DFT results

Measurements on ZnO2 (Pa-3) find a = 4.871 Å (cubic, X-ray diffraction). With DFT-r2SCAN, we obtain for cubic ZnO2 a lattice constant a of 4.873 Å.
With DFT-r2SCAN, we obtain for the Sc(Ta) defect in TaW (P4/nmm, No. 129) (substituted fraction x = 1/16) a lattice constant a of 3.209 Å, a lattice constant c of 6.572 Å, a mean distance from the doped site to its 14 nearest neighbours of 3.018 Å and a change in volume per atom of 0.583 %.
Calculations on the Fe(In) defect (6-fold site) in Pt2In3 (P-3m1, No. 164) (doped with 16.7% iron) with DFT-r2SCAN yield a lattice constant a of 4.462 Å, a lattice constant c of 5.610 Å, a mean distance from the doped site to its 6 nearest neighbours of 2.703 Å and a change in volume per atom of -3.801 %.
Calculations on the In(Ni) defect in CrB-type NiB (substituted fraction x = 1/12) with DFT-r2SCAN yield a lattice constant a of 3.035 Å, a lattice constant b of 7.423 Å, a lattice constant c of 2.989 Å, a mean distance from the doped site to its 7 nearest neighbours of 2.362 Å and a change in volume per atom of 6.607 %.